{"compound": "CeCdAsO", "space_group": "P4/nmm", "method": "r2SCAN", "electric field gradient Vzz at O [×10²¹ V/m²]": 0.31, "O quadrupolar asymmetry parameter ηQ": 0.22, "O quadrupolar coupling constant CQ (absolute value) [MHz]": 0.192, "highest nuclear quadrupole resonance frequency of oxygen [MHz]": 0.057}
{"compound": "cubic Ru2AlGe", "space_group": "Fm-3m, No. 225", "method": "r2SCAN", "Ru–Al nearest-neighbor distance [Å]": 2.58, "Ru–Ge nearest-neighbor distance [Å]": 2.58}
{"compound": "trigonal NiCuAs2", "space_group": "P-3m1, No. 164", "method": "r2SCAN", "CIE 1976 lightness": 86, "CIELAB red-green coordinate a*": 2, "CIE b*": 6, "colour coordinate C* (CIELAB)": 6}
{"compound": "trigonal Rb3CaV2F9", "space_group": "P-3m1, No. 164", "method": "HSE06", "highest V on-site moment magnitude within atom-centered spheres [μB]": 2.27}
{"compound": "trigonal ScCu2AgGa2", "space_group": "P-3m1, No. 164", "method": "r2SCAN", "electronic DOS at the Fermi energy [per eV per atom]": 0.45}
{"compound": "CoIr2", "space_group": "Cm", "method": "r2SCAN", "magnetic polarization J [T]": 0.80, "spin polarization ratio at the Fermi level [%]": -18}
{"compound": "Y4C", "space_group": "P-3m1", "method": "r2SCAN", "CIE 1976 lightness": 72, "CIELAB red-green coordinate a*": 0.00, "CIE b*": 4, "colour coordinate C* (CIELAB)": 4}
{"compound": "SrF4", "space_group": "C2/m", "method": "r2SCAN", "dNN(F–F) [Å]": 1.53, "Sr–F nearest-neighbor distance [Å]": 2.46}